DFT results

Crystal & Symmetry & Theory & Remark & Mixing energy relative to In$_4$S$_2$SeTe$_3$ and Bi$_4$S$_2$SeTe$_3$ in the Imm2 structure [meV atom⁻¹] \\
\hline
InBi$_3$S$_2$SeTe$_3$ & #44 & DFT (PBEsol) & doubtful: the cell and its end members may not have kept one structure & -3.112 \\